Simulation summary

We ran HSE06 on Fe2As2N3Br3 (P1, triclinic) and found that its net magnetization is 0.0 μ_B/atom. When Ni3Pt2Pd3 (R3m, rhombohedral) (at 16 GPa) is calculated with r2SCAN, the net magnetization is 0.5 μ_B/atom.